Computed values

PBEsol predicts that TaVC2 in P-6m2 (remark: without LO-TO splitting) has a highest-frequency Γ mode without LO–TO splitting of 797 cm-1.